Calculated properties

With rev-vdW-DF2, we obtain for CHCCHCHCHCC adsorbed on Rh(100) (remark: this method missed its lab check) a formation energy (against CH4(g) and H2(g)) of 5.94 eV. Calculations on interstitial H near the interfaces of ZrO2 on an interfacial SiO2 layer on Si(001) (2.7 Å into the amorphous SiO2 from interface 3, the second interface of SiO2 with ZrO2, bonded to 1 O at charge +1, bonded to 1 Si at charge -1, Fermi level at the VBM of Si, against H2 molecules) with HISS (remark: one site in one model; not checked against measurements) yield a formation energy (charge +1) of -0.33 eV and a formation energy (charge -1) of 1.55 eV. Calculations on N on O's site near the interface of amorphous Al2O3 on amorphous In3GaZn2O8 (2.4 Å into the amorphous In3GaZn2O8 from interface 1, at a site bonded to 2 Ga + 1 Zn, Fermi level at the VBM of amorphous In3GaZn2O8, against N2 molecules and O2 molecules) with HISS (remark: one site in one model; includes a wider rearrangement of the stack; not checked against measurements) yield a formation energy (charge +4) of -4.32 eV and a formation energy (charge +2) of 0.24 eV. With r2SCAN+rVV10//rev-vdW-DF2, we obtain for the SiI2N(CH3)2/HfSi(210) adsorption system (Si-terminated surface, crystal axes chosen so that b < c < a) (remark: the same calculation in rev-vdW-DF2 missed its lab check; some starts fell apart, so it may be short-lived) a formation energy (against CH4(g), NH3(g), SiH4(g), HI(g) and H2(g)) of -2.26 eV. With optB88-vdW//rev-vdW-DF2, we obtain for CH2CCHC(CH2)O adsorbed on Al/Ru-terminated RuAl(110) (remark: the same calculation in rev-vdW-DF2 missed its lab check) a formation energy (against CH4(g), H2O(g) and H2(g)) of 4.51 eV. Calculations on CH3CHOH adsorbed on Mo(110) precovered with 3.6 PF3 per nm² (1.12 nm² cell) with optB88-vdW//rev-vdW-DF2 (remark: the same calculation in rev-vdW-DF2 missed its lab check on clean surfaces) yield a formation energy (against CH4(g), H2O(g) and H2(g)) of 0.75 eV and a change in adsorption energy from the clean surface (positive if weaker) of -0.22 eV. Calculations on SiHF2 adsorbed on the Ir(100) surface with r2SCAN+rVV10//rev-vdW-DF2 (remark: the same calculation in rev-vdW-DF2 missed its lab check) yield a formation energy (against HF(g), SiH4(g) and H2(g)) of -4.21 eV. Calculations on CN on Al/Co-terminated CoAl(110) with 14.3 preadsorbed Al atoms/nm² (surface cell area 0.91 nm²) with optB88-vdW//rev-vdW-DF2 (remark: the same calculation in rev-vdW-DF2 missed its lab check on clean surfaces) yield a formation energy (against CH4(g), NH3(g) and H2(g)) of 1.75 eV and a change in adsorption energy from the clean surface (positive if weaker) of 0.17 eV. With RPBE//rev-vdW-DF2, we obtain for adsorbed CuH on the Al/Cu-terminated (001) facet of the η2 phase of CuAl (lattice parameters a > c > b) (remark: the same calculation in rev-vdW-DF2 missed its lab check) a formation energy (against Cu(s) and H2(g)) of -0.18 eV. Calculations on nitrogen vacancy near the Si3N4/GaN(1-100) interface (Si3N4 (amorphous), 2.5 Å in from interface 2, site with silicon coordination 3, μe at the GaN valence band top, energy referred to N2 molecules) with DFT-r2SCAN (remark: one site in one model; not checked against measurements) yield a formation energy (charge +2) of -0.20 eV, a formation energy (charge +1) of 0.04 eV, a formation energy (charge 0) of 2.54 eV and a formation energy (charge -1) of 5.79 eV. With HISS, we obtain for V_O near the a-Y2O3/a-SiO2 interface (4.3 Å from interface 1 in a-SiO2, coordinated by 2 Si, EF at the a-Y2O3 VBM, chemical potential referenced to O2 molecules) (remark: one site in one model; not converged with the cell's size; not checked against measurements) a formation energy (charge +2) of 1.65 eV. With HISS, we obtain for O interstitial near the amorphous HfO2/amorphous InGaZnO4 interface (1.1 Å into the amorphous InGaZnO4 from interface 1, bonded to 1 Hf + 1 O + 1 Zn at charge +2, bonded to 2 In + 1 Zn at charge -2, Fermi level at the VBM of amorphous InGaZnO4, against O2 molecules) (remark: one site in one model; the defect moves or rebonds away from this site; not checked against measurements) a formation energy (charge 0) of 0.74 eV. Calculations on interstitial H near the interface of orthorhombic Hf0.5Zr0.5O2(100) on amorphous Al2O3 (6.4 Å into the orthorhombic Hf0.5Zr0.5O2 from interface 1, bonded to 1 O at charge +1, bonded to 1 Hf + 2 Zr at charge -1, Fermi level at the VBM of orthorhombic Hf0.5Zr0.5O2, against H2 molecules) with DFT-r2SCAN (remark: one site in one model; the H stays a proton, with its electrons on the stack's own atoms; not checked against measurements) yield a formation energy (charge 0) of 2.48 eV. Calculations on the C interstitial near the Al2O3/4H-SiC(0001) interface (4.4 Å into the 4H-SiC from interface 1, the Si face, (0001), of 4H-SiC against Al2O3, bonded to 1 C + 2 Si at charge +2, bonded to 1 C + 3 Si at charge -2, Fermi level at the VBM of 4H-SiC, against graphite) with DFT-r2SCAN (remark: one site in one model; not checked against measurements) yield a formation energy (charge +2) of 4.56 eV, a formation energy (charge +1) of 5.16 eV, a formation energy (charge 0) of 6.37 eV, a formation energy (charge -1) of 8.35 eV and a formation energy (charge -2) of 10.74 eV. With r2SCAN+rVV10, we obtain for interstitial H near the interface of amorphous HfO2 on monolayer WS2 (0.4 Å into the monolayer WS2 from interface 2, bonded to 1 O at charge +1, bonded to 1 Hf at charge -1, Fermi level at the VBM of monolayer WS2, against H2 molecules) (remark: one site in one model; not checked against measurements) a formation energy (charge +1) of -1.92 eV, a formation energy (charge 0) of 1.83 eV and a formation energy (charge -1) of 2.89 eV. With DFT-r2SCAN, we obtain for interstitially incorporated O close to where the HfO2/SiO2 stack meets a strained Si0.75Ge0.25(001) layer pseudomorphic to Si (0.0 Å into the Si0.75Ge0.25 from interface 1, the upper (001) face of Si0.75Ge0.25 against SiO2, bonded to 2 Si at charge 0, bonded to 2 Si at charge -2, Fermi level at the VBM of Si0.75Ge0.25, against O2 molecules) (remark: one site in one model; its rebonding leaves an atom further out short of a bond; not converged with the cell's size; not checked against measurements) a formation energy (charge -1) of -1.40 eV. Calculations on Ni(tmeda)(C2H5)Cl adsorbed on Ni(111) (tmeda: tetramethylethylenediamine) with r2SCAN+rVV10//rev-vdW-DF2 (remark: the same calculation in rev-vdW-DF2 missed its lab check; some starts fell apart, so it may be short-lived) yield a formation energy (against Ni(s), CH4(g), NH3(g), HCl(g) and H2(g)) of 5.21 eV. Calculations on CH3CHOH* on tmm-precovered Ru(0001) (2.9 tmm/nm²) (1.02 nm² cell, tmm: trimethylenemethane) with rev-vdW-DF2 (remark: this method missed its lab check on clean surfaces) yield a formation energy (against CH4(g), H2O(g) and H2(g)) of 2.25 eV and a change in adsorption energy from the clean surface (positive if weaker) of 1.02 eV. With DFT-HSE06, we obtain for a silicon vacancy close to the Si(001)/Si4O5N2 interface (1.0 Å into the Si from interface 1, at a site bonded to 1 O + 3 Si, Fermi level at the VBM of Si, against Si) (remark: one site in one model; not checked against measurements) a formation energy (charge +1) of 2.70 eV and a formation energy (charge 0) of 3.10 eV. With DFT-r2SCAN, we obtain for Cl on O's site in amorphous In-Ga-Zn oxide (In:Ga:Zn = 1:1:2) (at an O site originally bonded to Zn at 1.98 Å, In at 2.11 Å, Zn at 2.13 Å, In at 2.21 Å, Fermi level at the conduction band minimum, against ½Cl2 and ½O2) (remark: a learned potential made the glass; not checked against measurements; one site in one model; includes a lasting rearrangement of the glass) a formation energy (charge +1) of 1.45 eV. With optB88-vdW//rev-vdW-DF2, we obtain for CHCHCHCHC* on Si-terminated Mo5Si3(110) (remark: the same calculation in rev-vdW-DF2 missed its lab check) a formation energy (against CH4(g) and H2(g)) of 5.41 eV. With RPBE//rev-vdW-DF2, we obtain for atomic O adsorbed on Si-terminated tetragonal WSi2(112) precovered with 14.5 O per nm² (1.24 nm² cell) (remark: the same calculation in rev-vdW-DF2 missed its lab check on clean surfaces; the surface itself rearranges; the layer rearranges into a higher form than its reference, and a lower one may exist; the layer has a lower arrangement that the search missed; may include a further rebuilding of the surface) a formation energy (against H2O(g) and H2(g)) of -0.84 eV and a change in adsorption energy from the clean surface (positive if weaker) of -0.29 eV. With rev-vdW-DF2, we obtain for SiH2/Si-terminated Mo3Si(110) with an F precoverage of 17.7 nm⁻² (surface cell area 1.35 nm²) (remark: this method missed its lab check on clean surfaces; the surface itself rearranges; the layer rearranges into a higher form than its reference, and a lower one may exist; an adsorbed state may be short-lived) a formation energy (against SiH4(g) and H2(g)) of 1.38 eV and a change in adsorption energy from the clean surface (positive if weaker) of 2.38 eV. With rev-vdW-DF2, we obtain for Si(CH3)(N(CH3)2) adsorbed on the W(110) surface (remark: this method missed its lab check) a formation energy (against CH4(g), SiH4(g), NH3(g) and H2(g)) of -0.53 eV.